DFT results

Sr in 1000 nm of Ga21In15N36, doped to 1e18 cm⁻³ by drift-diffusion with HSE06 capture coefficients and PBE+U band edges corrected to HSE06 => open-circuit voltage 1.38 V